DFT results

zinc-doped germanium (Fd-3m) with a substitutional dopant concentration of 6.8×10²⁰ cm⁻³ (1.56 at.%), periodic array of neutral dopants, at the undoped r2SCAN lattice, conduction band edge taken at L by r2SCAN (remark: the same calculation in HSE06 missed its lab check) => relative change in the optical effective mass due to spin-orbit coupling for the undoped host at the same hole density in the rigid-band approximation 9 %
GaP (F-43m) with Ge on 3.12% of the P sites (7.7×10²⁰ cm⁻³), periodic array of neutral dopants, at the undoped r2SCAN lattice by r2SCAN (remark: the same calculation in HSE06 missed its lab check) => relative change in the optical effective mass due to spin-orbit coupling for the undoped host at the same hole density in the rigid-band approximation 5 %
hexagonal GaN (P63mc) in which Hf substitutes for 1.39% of the Ga (dopant concentration 6.1×10²⁰ cm⁻³), neutral dopants arranged periodically, cell fixed to the undoped r2SCAN cell by r2SCAN (remark: the same calculation in HSE06 missed its lab check) => spin–orbit coupling (SOC) correction to the optical mass for rigid-band filling of the pure host to the same electron density 0.0 %
wurtzite CdSe, space group P6₃mc (No. 186), doped with Al at 1.39% of the Cd sites (2.4×10^20 cm^-3), periodically repeated neutral impurities, r2SCAN+rVV10 lattice of the pure host by r2SCAN (remark: the same calculation in HSE06 missed its lab check) => spin–orbit coupling (SOC) correction to the optical mass for rigid-band filling of the pure host to the same electron density 0.0 %
C-doped GaP (F-43m, 3.9×10²⁰ cm⁻³, 1.56% of P sites substituted), neutral dopants arranged periodically, cell fixed to the undoped r2SCAN cell by r2SCAN (remark: the same calculation in HSE06 missed its lab check) => relative change in the optical effective mass due to spin-orbit coupling for the undoped host at the same hole density in the rigid-band approximation 7 %
ZnTe (F-43m) at 6.25% As occupancy of the Te site (1.1×10²¹ As atoms per cm³), periodically repeated neutral impurities, r2SCAN+rVV10 lattice of the pure host by r2SCAN (remark: the same calculation in HSE06 missed its lab check) => relative change in the optical effective mass due to spin-orbit coupling for the undoped host at the same hole density in the rigid-band approximation 21 %
cubic SrTiO3:La (Pm-3m) with La_Sr on 3.7% of Sr sites, 6.2×10²⁰ cm⁻³, neutral dopants arranged periodically, cell fixed to the undoped r2SCAN cell by r2SCAN (remark: the same calculation in HSE06 missed its lab check; forms that distort the whole host were lower) => spin–orbit coupling (SOC) correction to the optical mass for rigid-band filling of the pure host to the same electron density 2 %
P-4m2 InAlP2 with 3.4×10²⁰ Zn atoms/cm³ occupying 3.12% of the In positions, neutral dopants arranged periodically in an ordered alloy, cell fixed to the undoped r2SCAN cell by r2SCAN (remark: the same calculation in HSE06 missed its lab check) => relative change in the optical effective mass due to spin-orbit coupling for the undoped host at the same hole density in the rigid-band approximation 3 %
beryllium-doped germanium (Fd-3m) with a substitutional dopant concentration of 6.8×10²⁰ cm⁻³ (1.56 at.%), periodic array of neutral dopants, at the undoped r2SCAN lattice, conduction band edge taken at L by r2SCAN (remark: the same calculation in HSE06 missed its lab check) => relative change in the optical effective mass due to spin-orbit coupling for the undoped host at the same hole density in the rigid-band approximation 9 %
α-Ga2O3:F (R-3c) with 1.04% of O replaced by F (6.5 × 10^20 cm^-3), neutral dopants arranged periodically, cell fixed to the undoped r2SCAN cell by r2SCAN (remark: the same calculation in HSE06 missed its lab check) => spin–orbit coupling (SOC) correction to the optical mass for rigid-band filling of the pure host to the same electron density 0.0 %
BP (F-43m) with C on 3.12% of the B sites (1.3×10²¹ cm⁻³), periodic array of neutral dopants, at the undoped r2SCAN lattice by r2SCAN (remark: the same calculation in HSE06 missed its lab check) => spin–orbit coupling (SOC) correction to the optical mass for rigid-band filling of the pure host to the same electron density 0.0 %